[r2SCAN+rVV10] monolayer MoS2, with one top S in 16 missing, etch step HF(g) → F (on 1 Mo) + H (on 2 Mo) (HF splitting its H-F bond, starting over Mo and S), cell area 1.40 nm²: F-H distance at the transition state (a bond that the reaction breaks) = 1.18 Å, lower bound on the transition state's imaginary frequency = 777 cm-1
[r2SCAN+rVV10] otherwise bare Si(001)-(2×1), reaction F* + H* → HF(g) (recombinative desorption) at neighbouring atoms of two dimers in one row (Ge-F and Ge-H), 2.36 nm² supercell: F-H distance at the transition state (a bond that the reaction forms) = 1.27 Å, Ge-H distance at the transition state (a bond that the reaction breaks) = 1.79 Å, Ge-F distance at the transition state (a bond that the reaction breaks) = 2.00 Å, lower bound on the transition state's imaginary frequency = 1095 cm-1
[r2SCAN+rVV10] bare WC(0001), ending in W, etch step HF(g) → F (on 1 W) + H (on 3 W) (HF breaking its H-F bond), 0.88 nm² supercell: F-H distance at the transition state (a bond that the reaction breaks) = 1.15 Å, lower bound on the transition state's imaginary frequency = 901 cm-1